Calculated properties

Cs₂Cu₂Cl₂IBr (space group Amm2) by DD-RSH-CAM -> calculated lowest direct bandgap 5.233 eV
Na₂LaBiTeS₃ (space group Pm) by DD-r2SCANH -> calculated bandgap 2.86 eV